DFT results

reaction Al(C2H5)3* → Al(C2H5)2* + C2H5* on Al/Ni-terminated NiAl(110) precovered with 3.0 (Cp) per nm², surface cell area 1.64 nm² by rev-vdW-DF2 (remark: this method missed its lab check on clean surfaces' barriers) → forward activation barrier from the adsorbed reactant 1.45 eV, E$_{TS}$ relative to the gas-phase reactant 0.51 eV
B- and P-doped silica glass with B:P:Si = 3:2:14 (simulated as Si$_{28}$B$_6$P$_4$O$_{75}$), reaction Si-O + H2O → Si-OH + H-O of one molecule with one Si-O bond, local geometry of one 1.66 Å bond selected for an energetically low transition state: target Si linked to 4 O, outgoing O to 1 P and 1 Si at 123° relative to the reacting bond by r2SCAN+rVV10 (remark: this method missed its lab check on reaction energies; the glass is a bond-switching model; other bonds change too; the molecule splits at another bond first) → ΔG$_{rxn}$ (25 °C, each gas at 1 bar) 0.12 eV, ΔG$_{rxn}$ (400 °C, each gas at 1 bar) 0.76 eV, ΔG$_{rxn}$ (900 °C, each gas at 1 bar) 1.59 eV